Relaxed structures from a DFT study of gaseous IrCp(vtms)(CO); name: carbonyl(cyclopentadienyl)(vinyltrimethylsilane)iridium

They can include metastable forms and fragments. An ion may have rearranged or come apart. Learned potentials proposed many of the starting structures.

The neutral form of IrCp(vtms)(CO) (11 C, 17 H, 1 Ir, 1 O and 1 Si atoms, singlet), relaxed in ωB97X-D3(BJ):
31
pbc="F F F"
Ir 1.396 -1.001 0.258
C 2.55 -1.225 2.132
C 2.924 0.027 1.551
C 1.743 0.836 1.512
C 0.675 0.115 2.141
C 1.163 -1.158 2.525
H 3.216 -2.069 2.306
H 3.915 0.308 1.2
H 1.679 1.849 1.118
H -0.341 0.477 2.285
H 0.599 -1.941 3.028
C 1.248 -0.091 -1.635
C -0.055 -0.576 -1.244
Si -1.507 0.516 -0.841
C -1.003 2.207 -0.195
C -2.651 -0.346 0.367
C -2.45 0.795 -2.442
H 1.793 -0.584 -2.447
H 1.457 0.984 -1.574
H -0.39 -1.486 -1.761
H -0.683 2.204 0.856
H -1.866 2.888 -0.272
H -0.19 2.64 -0.8
H -2.148 -0.586 1.315
H -3.005 -1.296 -0.066
H -3.536 0.272 0.588
H -2.763 -0.163 -2.888
H -1.823 1.319 -3.181
H -3.356 1.4 -2.274
C 1.627 -2.644 -0.53
O 1.782 -3.67 -1.031

The cation of IrCp(vtms)(CO) (11 C, 17 H, 1 Ir, 1 O and 1 Si atoms, charge +1, doublet), relaxed in ωB97X-D3(BJ):
31
pbc="F F F"
Ir -0.161 -1.327 0.319
C 1.561 -2.158 -0.822
C 0.478 -3.101 -0.888
C 0.172 -3.514 0.44
C 1.079 -2.83 1.333
C 1.967 -2.036 0.543
H 2.035 -1.672 -1.673
H -0.037 -3.423 -1.794
H -0.6 -4.227 0.728
H 1.125 -2.954 2.415
H 2.768 -1.401 0.921
C -1.667 -0.465 -1.078
C -0.475 0.272 -1.106
Si -0.144 1.915 -0.196
C 1.492 1.763 0.696
C -0.049 3.194 -1.547
C -1.531 2.29 0.992
H -2.527 -0.112 -0.501
H -1.914 -1.177 -1.873
H 0.182 0.09 -1.966
H 1.797 2.745 1.09
H 1.437 1.069 1.55
H 2.288 1.418 0.016
H 0.169 4.183 -1.113
H 0.748 2.963 -2.271
H -1 3.27 -2.097
H -1.442 3.343 1.302
H -2.525 2.178 0.53
H -1.499 1.687 1.911
C -1.472 -1.041 1.664
O -2.257 -0.942 2.478

The anion of IrCp(vtms)(CO) (11 C, 17 H, 1 Ir, 1 O and 1 Si atoms, charge -1, doublet), relaxed in ωB97X-D3(BJ):
31
pbc="F F F"
Ir -0.579 -0.958 -1.082
C -1.648 1.633 -1.696
C -2.776 0.882 -2.088
C -2.359 -0.152 -2.956
C -0.929 -0.059 -3.104
C -0.483 1.042 -2.289
H -1.643 2.462 -0.984
H -3.797 1.036 -1.73
H -2.997 -0.902 -3.426
H -0.341 -0.552 -3.879
H 0.512 1.489 -2.311
C -1.083 -1.675 0.809
C -0.683 -0.285 0.955
Si 0.976 0.22 1.552
C 2.19 -1.215 1.537
C 0.893 0.841 3.345
C 1.703 1.639 0.554
H -0.428 -2.462 1.207
H -2.147 -1.932 0.916
H -1.495 0.451 1.057
H 1.851 -2.031 2.196
H 3.18 -0.881 1.894
H 2.301 -1.624 0.522
H 0.224 1.715 3.423
H 0.494 0.056 4.009
H 1.886 1.14 3.724
H 2.004 1.28 -0.441
H 2.582 2.077 1.058
H 0.954 2.435 0.407
C 0.42 -2.405 -1.539
O 1.216 -3.261 -1.641

The neutral form of Ir(vtms)(CO) (6 C, 12 H, 1 Ir, 1 O and 1 Si atoms, doublet), relaxed in ωB97X-D3(BJ):
21
pbc="F F F"
Ir 1.977 1.324 0.413
C 0.143 1.706 1.514
C 0.26 0.329 1.32
Si -0.545 -0.612 -0.088
C -1.872 -1.728 0.623
C -1.305 0.592 -1.3
C 0.752 -1.663 -0.937
H -0.468 2.325 0.845
H 0.395 2.178 2.472
H 0.652 -0.26 2.162
H -2.359 -2.315 -0.172
H -2.65 -1.141 1.137
H -1.447 -2.437 1.352
H -2.083 1.211 -0.826
H -1.778 0.043 -2.131
H -0.543 1.263 -1.728
H 1.275 -2.308 -0.212
H 0.29 -2.313 -1.697
H 1.509 -1.041 -1.442
C 3.454 2.16 -0.403
O 4.342 2.687 -0.901

The cation of Ir(vtms)(CO) (6 C, 12 H, 1 Ir, 1 O and 1 Si atoms, charge +1, singlet), relaxed in ωB97X-D3(BJ):
21
pbc="F F F"
Ir 1.974 0.117 0.391
C 0.953 1.908 0.069
C 0.144 0.993 0.825
Si -0.73 -0.366 -0.111
C -1.271 -1.741 0.999
C -2.035 0.268 -1.263
C 0.747 -1.026 -1.233
H 0.804 2.027 -1.012
H 1.371 2.801 0.547
H -0.044 1.197 1.885
H -1.601 -2.613 0.413
H -2.123 -1.418 1.619
H -0.463 -2.065 1.673
H -2.881 0.675 -0.688
H -2.42 -0.544 -1.9
H -1.654 1.068 -1.916
H 0.98 -2.086 -1.049
H 0.266 -0.959 -2.223
H 1.696 -0.488 -1.529
C 2.878 0.881 1.812
O 3.408 1.371 2.69

The anion of Ir(vtms)(CO) (6 C, 12 H, 1 Ir, 1 O and 1 Si atoms, charge -1, singlet), relaxed in ωB97X-D3(BJ):
21
pbc="F F F"
Ir 0.902 1.799 1.502
C 0.904 1.956 -0.507
C 1.2 0.548 -0.218
Si -0.072 -0.759 -0.254
C 0.097 -1.924 1.223
C 0.057 -1.882 -1.784
C -1.818 -0.057 -0.259
H -0.076 2.222 -0.936
H 1.708 2.583 -0.926
H 2.247 0.224 -0.335
H -0.106 -1.376 2.158
H -0.599 -2.778 1.158
H 1.124 -2.322 1.284
H -0.07 -1.291 -2.707
H 1.049 -2.362 -1.832
H -0.707 -2.68 -1.779
H -1.962 0.584 0.625
H -2.57 -0.866 -0.248
H -1.994 0.56 -1.155
C 0.49 3.371 2.314
O 0.195 4.452 2.676
